CSi3 in R3m, rhombohedral, (11-20) facet, slab thickness = 6.8 Å by DFT-PBEsol -> E_vac − EF 4.81 eV